DFT results

An O atom (bonded to 3 In and 1 Zn; 2.97 Å from the defect) at two interstitial H from a split H2 (charge 0; as one H on metal and a hydroxyl; the metals nearest to either H are Zn at 1.7 Å, In at 2.1 Å, In at 2.6 Å, In at 2.8 Å and In at 2.9 Å) in amorphous In-Zn oxide (In:Zn = 2:1) was studied in HSE06 on r2SCAN geometries (remark: such values missed their lab check; a learned potential made the glass), where its ¹⁷O quadrupole coupling constant (C_Q) equals 3.24 MHz.

An O atom (bonded to 1 In and 2 Ga at 1.86 to 2.13 Å) in a-In-Ga-O (cation ratio In:Ga = 1:2) (melt-quench model no. 8, without defects) was studied in r2SCAN (remark: such values missed their lab check; a learned potential made the glass), where its ¹⁷O quadrupole coupling constant (C_Q) equals 5.36 MHz and its quadrupolar asymmetry parameter ηQ equals 0.25.

An O atom (bonded to 2 Ga and 1 Zn; 2.79 Å from the defect) at an O vacancy holding one H (charge -1; as H on metal; the missing O was bonded to 1 Ga and 3 Zn; nearest metals Zn at 1.9 Å, Zn at 2.0 Å, Ga at 2.1 Å, Zn at 2.7 Å and Ga at 2.8 Å) in amorphous indium gallium zinc oxide with an atomic ratio of In:Ga:Zn = 1:3:6 was studied in LAK on r2SCAN geometries (remark: such values missed their lab check; a learned potential made the glass; metals trap two of the electrons, and in HSE06 such forms are almost never as stable as charge +1), where its ¹⁷O quadrupole coupling constant (C_Q) equals 4.51 MHz.

Within HSE06 on r2SCAN geometries, an O atom (of a hydroxyl; neighbours Ga at 2.04 Å (which has 5 O), In at 2.17 Å (5 O), In at 2.49 Å (5 O); H at 1.002 Å; 1.0 Å from the defect) at an O vacancy holding two H (charge +2; as one H on metal and a hydroxyl; the missing O was bonded to 3 In and 1 Ga; nearest metals Ga at 2.0 Å, In at 2.1 Å, In at 2.2 Å, In at 2.4 Å and In at 3.6 Å) in a-In-Ga-O (cation ratio In:Ga = 3:1) (remark: such values missed their lab check; a learned potential made the glass) is found to have a ¹⁷O quadrupole coupling constant (C_Q) of -4.40 MHz and a quadrupolar asymmetry parameter ηQ of 0.79.

An O atom (bonded to 4 Zn; 2.90 Å from the defect) at interstitial H (charge -1; as H on metal; nearest metals Zn at 1.7 Å, Ga at 1.8 Å, Zn at 2.2 Å, Zn at 3.0 Å and Zn at 3.1 Å) in a-Ga-Zn-O (cation ratio Ga:Zn = 1:5) was studied in r2SCAN (remark: such values missed their lab check; a learned potential made the glass; usually not the lowest form at this charge), where its ¹⁷O quadrupole coupling constant (C_Q) equals 1.30 MHz and its quadrupolar asymmetry parameter ηQ equals 0.82.

An O atom (bonded to 1 In and 2 Ga; 2.68 Å from the defect) at interstitial H (charge -1; as H on metal; nearest metals Ga at 1.5 Å, Zn at 2.3 Å, Ga at 3.1 Å, Ga at 3.2 Å and Ga at 3.2 Å) in amorphous indium gallium zinc oxide with an atomic ratio of In:Ga:Zn = 1:2:1 was studied in r2SCAN (remark: such values missed their lab check; a learned potential made the glass; usually not the lowest form at this charge), where its ¹⁷O quadrupole coupling constant (C_Q) equals 6.06 MHz and its quadrupolar asymmetry parameter ηQ equals 0.17.

An O atom (of a hydroxyl; neighbours Ga at 1.83 Å (which has 4 O), Zn at 2.11 Å (5 O), In at 2.47 Å (4 O); H at 1.015 Å; 1.02 Å from the defect) at interstitial H (charge -1; as a hydroxyl; nearest metals Ga at 2.3 Å, Zn at 2.6 Å, Ga at 2.6 Å, In at 2.8 Å and In at 2.8 Å) in amorphous indium gallium zinc oxide with an atomic ratio of In:Ga:Zn = 2:1:3 was studied in LAK on r2SCAN geometries (remark: such values missed their lab check; a learned potential made the glass; metals trap two of the electrons, and in HSE06 such forms are almost never as stable as charge +1; includes a lasting rearrangement of the glass), where its ¹⁷O quadrupole coupling constant (C_Q) equals 4.29 MHz and its quadrupolar asymmetry parameter ηQ equals 0.81.

Within r2SCAN, an O atom (bonded to 2 In, 1 Ga and 1 Zn; 3.07 Å from the defect) at interstitial H (charge -1; as H on metal; nearest metals In at 1.8 Å, Zn at 1.9 Å, Ga at 2.3 Å, In at 2.6 Å and In at 3.5 Å) in amorphous In-Ga-Zn oxide (In:Ga:Zn = 2:3:1) (remark: such values missed their lab check; a learned potential made the glass; usually not the lowest form at this charge; includes a lasting rearrangement of the glass) is found to have a ¹⁷O quadrupole coupling constant (C_Q) of 2.96 MHz and a quadrupolar asymmetry parameter ηQ of 0.78.

An O atom (bonded to 4 In at 2.13 to 2.28 Å) in amorphous indium gallium zinc oxide with an atomic ratio of In:Ga:Zn = 3:2:1 (melt-quench model no. 3, without defects) was studied in HSE06 on r2SCAN geometries (remark: such values missed their lab check; a learned potential made the glass), where its ¹⁷O quadrupole coupling constant (C_Q) equals 1.99 MHz.

An O atom (bonded to 2 In and 1 Ga; to 1 In and 2 Ga without the defect; 2.35 Å from the defect) at an O vacancy (charge +2; the missing O was bonded to 3 In and 1 Ga; nearest metals Ga at 1.8 Å, In at 2.1 Å, In at 2.1 Å, In at 2.6 Å and Ga at 3.8 Å) in a-In-Ga-O (cation ratio In:Ga = 2:1) was studied in HSE06 on r2SCAN geometries (remark: such values missed their lab check; a learned potential made the glass; includes a lasting rearrangement of the glass), where its ¹⁷O quadrupole coupling constant (C_Q) equals 3.72 MHz.

Within r2SCAN, an O atom (bonded to 3 Ga at 1.86 to 1.96 Å) (the 2nd highest in coupling of 3 such) in a-Ga-Zn-O (cation ratio Ga:Zn = 5:1) (melt-quench model no. 8, without defects) (remark: such values missed their lab check; a learned potential made the glass) is found to have a ¹⁷O quadrupole coupling constant (C_Q) of 5.93 MHz and a quadrupolar asymmetry parameter ηQ of 0.23.

An O atom (bonded to 3 In and 1 Zn at 1.99 to 2.24 Å) in a-In-Zn-O (cation ratio In:Zn = 1:1) (melt-quench model no. 5, without defects) was studied in HSE06 on r2SCAN geometries (remark: such values missed their lab check; a learned potential made the glass), where its ¹⁷O quadrupole coupling constant (C_Q) equals 4.11 MHz.

An O atom (bonded to 2 Ga and 1 Zn; to 3 Ga and 1 Zn without the defect; 1.68 Å from the defect) at interstitial H (charge -1; as a hydroxyl; nearest metals Zn at 2.5 Å, Ga at 2.5 Å, Zn at 2.6 Å, Ga at 2.7 Å and Zn at 2.8 Å) in a-Ga-Zn-O (cation ratio Ga:Zn = 1:2) was studied in LAK on r2SCAN geometries (remark: such values missed their lab check; a learned potential made the glass; it may ionize in a larger cell; metals trap two of the electrons, and in HSE06 such forms are almost never as stable as charge +1), where its ¹⁷O quadrupole coupling constant (C_Q) equals -2.97 MHz.

An O atom (bonded to 2 Ga and 1 Zn; 1.67 Å from the defect) at an O vacancy (charge +2; the missing O was bonded to 2 Ga and 1 Zn; nearest metals Ga at 1.9 Å, Zn at 2.1 Å, Ga at 2.6 Å, Ga at 3.4 Å and Ga at 3.4 Å) in amorphous indium gallium zinc oxide with an atomic ratio of In:Ga:Zn = 1:4:1 was studied in r2SCAN (remark: such values missed their lab check; a learned potential made the glass; includes a lasting rearrangement of the glass), where its ¹⁷O quadrupole coupling constant (C_Q) equals 6.66 MHz and its quadrupolar asymmetry parameter ηQ equals 0.46.

An O atom (bonded to 2 In and 1 Ga; 2.71 Å from the defect) at an O vacancy with one H 2.5 Å away (charge -1; as H on metal; the missing O was bonded to 3 In and 1 Ga; the metals nearest to the vacant site are Ga at 1.6 Å, In at 2.1 Å, In at 2.2 Å, In at 2.4 Å and In at 3.6 Å) in amorphous indium gallium zinc oxide with an atomic ratio of In:Ga:Zn = 10:1:1 was studied in r2SCAN (remark: such values missed their lab check; a learned potential made the glass; the structure isn't a minimum in HSE06; metals trap two of the electrons, and in HSE06 such forms are almost never as stable as charge +1), where its ¹⁷O quadrupole coupling constant (C_Q) equals 3.72 MHz and its quadrupolar asymmetry parameter ηQ equals 0.58.

Within r2SCAN, an O atom (bonded to 2 In and 1 Ga at 1.81 to 2.16 Å) in amorphous In-Ga oxide (In:Ga = 1:1) (defect-free, quenched sample 5) (remark: such values missed their lab check; a learned potential made the glass) is found to have a ¹⁷O quadrupole coupling constant (C_Q) of -4.25 MHz and a quadrupolar asymmetry parameter ηQ of 0.83.

Within r2SCAN, an O atom (bonded to 3 Ga; 3.24 Å from the defect) at an O vacancy holding two H (charge +2; as one H on metal and a hydroxyl; the missing O was bonded to 3 Ga; nearest metals Ga at 1.7 Å, Ga at 2.1 Å, Ga at 2.9 Å, Ga at 3.3 Å and Ga at 3.4 Å) in a-Ga2O3 (remark: such values missed their lab check; a learned potential made the glass) is found to have a ¹⁷O quadrupole coupling constant (C_Q) of 5.57 MHz and a quadrupolar asymmetry parameter ηQ of 0.18.

An O atom (bonded to 2 In, 1 Ga and 1 Zn at 1.83 to 2.33 Å) in amorphous InGaZnO4 quenched at 3 K/ps (melt-quench model no. 6, without defects) was studied in r2SCAN (remark: such values missed their lab check; a learned potential made the glass), where its ¹⁷O quadrupole coupling constant (C_Q) equals -2.66 MHz and its quadrupolar asymmetry parameter ηQ equals 0.50.

Within r2SCAN, an O atom (neighbours In at 2.17 Å (which has 6 O), In at 2.19 Å (6 O), In at 2.35 Å (6 O), In at 2.40 Å (5 O); 3.86 Å from the defect) at an O vacancy (charge 0; the missing O was bonded to 4 In; nearest metals In at 1.8 Å, In at 2.0 Å, In at 2.4 Å, In at 2.7 Å and In at 3.6 Å) in amorphous In-Ga-Zn oxide (In:Ga:Zn = 4:1:1) (remark: such values missed their lab check; a learned potential made the glass; it may ionize in a larger cell) is found to have a ¹⁷O quadrupole coupling constant (C_Q) of 2.19 MHz and a quadrupolar asymmetry parameter ηQ of 0.80.

Within r2SCAN, an O atom (bonded to 4 In; 3.02 Å from the defect) at an O vacancy (charge 0; the missing O was bonded to 3 In; nearest metals In at 1.8 Å, In at 2.0 Å, In at 2.6 Å, In at 3.5 Å and In at 3.8 Å) in a-In2O3 (remark: such values missed their lab check; a learned potential made the glass; the structure isn't a minimum in HSE06) is found to have a ¹⁷O quadrupole coupling constant (C_Q) of 1.45 MHz and a quadrupolar asymmetry parameter ηQ of 0.49.

Within r2SCAN, an O atom (bonded to 1 In, 1 Ga and 2 Zn; 3.06 Å from the defect) at an O vacancy holding one H (charge -1; as H on metal; the missing O was bonded to 2 In and 2 Zn; nearest metals In at 1.6 Å, In at 2.0 Å, Zn at 2.1 Å, Zn at 3.2 Å and Zn at 3.5 Å) in amorphous In-Ga-Zn oxide (In:Ga:Zn = 5:1:3) (remark: such values missed their lab check; a learned potential made the glass; metals trap two of the electrons, and in HSE06 such forms are almost never as stable as charge +1) is found to have a ¹⁷O quadrupole coupling constant (C_Q) of -3.43 MHz and a quadrupolar asymmetry parameter ηQ of 0.31.

Within r2SCAN, an O atom (bonded to 1 In, 1 Ga and 1 Zn at 1.82 to 2.17 Å) in amorphous indium gallium zinc oxide with an atomic ratio of In:Ga:Zn = 2:1:2 (melt-quench model no. 5, without defects) (remark: such values missed their lab check; a learned potential made the glass) is found to have a ¹⁷O quadrupole coupling constant (C_Q) of 5.26 MHz and a quadrupolar asymmetry parameter ηQ of 0.44.

An O atom (bonded to 3 Ga; 2.82 Å from the defect) at interstitial H (charge -1; as H on metal; nearest metals Ga at 1.6 Å, Ga at 2.0 Å, Ga at 2.5 Å, Ga at 3.1 Å and Zn at 3.4 Å) in a-Ga-Zn-O (cation ratio Ga:Zn = 2:1) was studied in r2SCAN (remark: such values missed their lab check; a learned potential made the glass; usually not the lowest form at this charge), where its ¹⁷O quadrupole coupling constant (C_Q) equals 3.60 MHz and its quadrupolar asymmetry parameter ηQ equals 0.31.

An O atom (bonded to 2 Ga and 1 Zn; 3.52 Å from the defect) at an O vacancy (charge +2; the missing O was bonded to 4 Zn; nearest metals Zn at 2.3 Å, Zn at 2.5 Å, Zn at 2.7 Å, Zn at 2.7 Å and Ga at 3.3 Å) in amorphous Ga-Zn oxide (Ga:Zn = 1:1) was studied in r2SCAN (remark: such values missed their lab check; a learned potential made the glass), where its ¹⁷O quadrupole coupling constant (C_Q) equals 5.26 MHz and its quadrupolar asymmetry parameter ηQ equals 0.09.

Within r2SCAN, an O atom (bonded to 1 In and 2 Ga; 2.88 Å from the defect) at an O vacancy holding one H (charge +1; as H on metal; the missing O was bonded to 3 Ga; nearest metals Ga at 1.9 Å, Ga at 2.1 Å, Ga at 2.4 Å, Ga at 3.4 Å and Ga at 3.6 Å) in a-In-Ga-O (cation ratio In:Ga = 1:5) (remark: such values missed their lab check; a learned potential made the glass; includes a lasting rearrangement of the glass) is found to have a ¹⁷O quadrupole coupling constant (C_Q) of 6.33 MHz and a quadrupolar asymmetry parameter ηQ of 0.09.

An O atom (bonded to 1 In and 3 Zn at 1.98 to 2.27 Å) in a-In-Zn-O (cation ratio In:Zn = 1:3) (melt-quench model no. 5, without defects) was studied in r2SCAN (remark: such values missed their lab check; a learned potential made the glass), where its ¹⁷O quadrupole coupling constant (C_Q) equals -2.23 MHz and its quadrupolar asymmetry parameter ηQ equals 0.17.

An O atom (bonded to 2 In and 2 Zn; to 2 In and 3 Zn without the defect; 3.30 Å from the defect) at an O vacancy (charge 0; the missing O was bonded to 1 In and 3 Zn; nearest metals Zn at 1.7 Å, In at 2.4 Å, Zn at 2.4 Å, Zn at 2.7 Å and Zn at 3.0 Å) in amorphous In-Zn oxide (In:Zn = 1:2) was studied in r2SCAN (remark: such values missed their lab check; a learned potential made the glass), where its ¹⁷O quadrupole coupling constant (C_Q) equals 1.80 MHz and its quadrupolar asymmetry parameter ηQ equals 0.63.

An O atom (bonded to 1 In and 2 Zn; 1.98 Å from the defect) at interstitial H (charge +1; as a hydroxyl; nearest metals Zn at 2.5 Å, In at 2.6 Å, In at 2.7 Å, In at 2.9 Å and In at 3.1 Å) in a-In-Zn-O (cation ratio In:Zn = 5:1) was studied in HSE06 on r2SCAN geometries (remark: such values missed their lab check; a learned potential made the glass), where its ¹⁷O quadrupole coupling constant (C_Q) equals 3.33 MHz.

Within r2SCAN, an O atom (bonded to 1 In, 1 Ga and 1 Zn; 2.91 Å from the defect) at an O vacancy with one H 3.6 Å away (charge -1; as H on metal; the missing O was bonded to 1 Ga and 3 Zn; the metals nearest to the vacant site are Zn at 1.2 Å, Ga at 1.6 Å, Zn at 2.4 Å, Ga at 3.0 Å and Ga at 3.5 Å) in amorphous In-Ga-Zn oxide (In:Ga:Zn = 1:3:2) (remark: such values missed their lab check; a learned potential made the glass; metals trap two of the electrons, and in HSE06 such forms are almost never as stable as charge +1) is found to have a ¹⁷O quadrupole coupling constant (C_Q) of 6.29 MHz and a quadrupolar asymmetry parameter ηQ of 0.21.

An O atom (bonded to 1 Ga and 3 Zn; 2.51 Å from the defect) at interstitial H (charge -1; as H on metal; nearest metals Ga at 1.6 Å, In at 2.2 Å, Zn at 2.6 Å, Zn at 2.7 Å and Ga at 3.6 Å) in amorphous indium gallium zinc oxide with an atomic ratio of In:Ga:Zn = 1:1:2 was studied in HSE06 on r2SCAN geometries (remark: such values missed their lab check; a learned potential made the glass; usually not the lowest form at this charge; includes a lasting rearrangement of the glass), where its ¹⁷O quadrupole coupling constant (C_Q) equals -1.81 MHz.